DFT results

compound; system; functional; remark; result
pristine RuAl(110); As atom (bonded to 3 H, and to Ru of the surface) of intact adsorbed AsH3, coverage 1.00 per nm²; RPBE ΔSCF on r2SCAN+rVV10 geometries; "not checked against measurements; at best metastable, as a reacted form is lower"; core-level As 3d5/2 binding-energy shift (relative to As bonded to 3 H in gaseous AsH3, after adding the adsorbate-free surface's work function) -1.93 eV
adsorbate-free Ir (111) facet; As atom (bonded to 3 Ir of the surface) of reacted AsH3 (split into As (on Ir) and 3 × H (on Ir)), coverage 0.98 per nm²; r2SCAN ΔSCF on r2SCAN+rVV10 geometries; "not checked against measurements; other products may be lower"; "core-level As 3d5/2 binding-energy shift (relative to As bonded to 3 H in gaseous AsH3, after adding the adsorbate-free surface's work function) -2.74 eV; initial-state part of the As 3d5/2 shift (relative to As bonded to 3 H in gaseous AsH3, after adding the adsorbate-free surface's work function) 1.48 eV; final-state (screening) part of the As 3d5/2 shift (relative to As bonded to 3 H in gaseous AsH3, after adding the adsorbate-free surface's work function) -4.22 eV"
gaseous arsenic trichloride (AsCl3); As atom (bonded to 3 Cl), isolated molecule; PBEsol ΔSCF on r2SCAN+rVV10 geometries; its lab check passed, but lacked some of these elements; core-level As 3d5/2 binding-energy shift (relative to As bonded to 3 H in gaseous AsH3) 2.38 eV
pristine GaAs(110); "surface As atom (bonded to 3 Ga, and to Hf of the adsorbate; 0.3 Å below the adsorbate-free surface's top heavy atom; one of 2 alike) beside the adsorbed product of the step Hf(NMe2)4 → Hf(NMe2)3* + NMe2*, coverage 0.74 per nm²"; r2SCAN ΔSCF on r2SCAN+rVV10 geometries; "its lab check passed, but had no case like this; the product may have lower forms"; "core-level As 3d5/2 binding-energy shift (relative to the substrate's own line) -0.04 eV; initial-state part of the As 3d5/2 shift (relative to the substrate's own line) -0.20 eV; final-state (screening) part of the As 3d5/2 shift (relative to the substrate's own line) 0.16 eV"
(111)-oriented CoSi2 with a bare surface ending in the atomic planes Si, Co, Si; As atom (bonded to 3 H, and to Co of the surface) of intact adsorbed AsH3, coverage 0.91 per nm²; r2SCAN ΔSCF on r2SCAN+rVV10 geometries; not checked against measurements; "core-level As 3d5/2 binding-energy shift (relative to As bonded to 3 H in gaseous AsH3, after adding the adsorbate-free surface's work function) -1.12 eV; initial-state part of the As 3d5/2 shift (relative to As bonded to 3 H in gaseous AsH3, after adding the adsorbate-free surface's work function) 2.24 eV; final-state (screening) part of the As 3d5/2 shift (relative to As bonded to 3 H in gaseous AsH3, after adding the adsorbate-free surface's work function) -3.36 eV"